First-principles data

Ga₂MgS₄ (space group No. 15)
functional: r2SCAN
distance to the next valence band: 0.11 eV

Al₅W (space group No. 167)
functional: r2SCAN
volume: 15.1 Å³/atom

Ta₂TiRa₃O₉ (space group No. 2)
functional: r2SCAN+U
formation energy: -3.25 eV/atom

SnFeMn₆N₂ (space group No. 123)
functional: r2SCAN
site moments (Fe): 3.03 μB
site moments (N): -0.05 μB

PdRhNi₂ (space group No. 139)
functional: r2SCAN
resistivity times mean free path along worst axis: 8.06 ×10⁻¹⁶ Ω m²
spin polarisation of current: 22 %

CoSrB (space group No. 129)
functional: r2SCAN+rVV10
electrons per atom (filled shells, Co 3d): 7.9
band centre from the Fermi level (filled shells, Co 3d): -2.32 eV
electrons per atom (filled shells, B 2p): 2.8
band centre from the Fermi level (filled shells, B 2p): -3.28 eV

Pb₂Cl₃F (space group No. 12)
functional: r2SCAN+rVV10
mean electron effective mass: 0.80 m_e

Ba4SrLa3Te8 (space group R-3m)
functional: r2SCAN+rVV10
band centre from the Fermi level (filled shells, Te 5s): -11.88 eV
electrons per atom (filled shells, Te 5p): 5.0
band centre from the Fermi level (filled shells, Te 5p): -3.58 eV

IrNa₃H₆ (space group No. 62)
functional: r2SCAN shifted to the HSE06 gap with spin–orbit coupling
onset of direct absorption at 1 per μm: 4.90 eV
theoretical onset above band gap: 0.57 eV
onset of direct absorption at 10 per μm: 5.65 eV
direct absorption at 589 nm: 0.00 per μm
efficiency of an ideal solar cell 0.5 μm thick by direct absorption: 0.0 %

Zn₈IrNi₂ (space group No. 65)
functional: r2SCAN
absorption of a small sphere in water (400 to 700 nm): 22 μm²/μm³
absorption of a small sphere in water (700 to 1350 nm): 4.4 μm²/μm³

Al₂PbO₄ (space group No. 40)
functional: r2SCAN
mean Bader basin volume (Pb): 24.0 Å³
mean Bader basin volume (Al): 3.5 Å³
mean Bader basin volume (O): 17.1 Å³

W₂N₃ (space group No. 194)
functional: r2SCAN+rVV10
interband ε2 (0.5 eV): 6.7
interband ε2 (0.75 eV): 2.8
interband ε2 (1 eV): 3.1
interband ε2 (1.25 eV): 4.2
interband ε2 (1.5 eV): 3.8
interband ε2 (2 eV): 6.6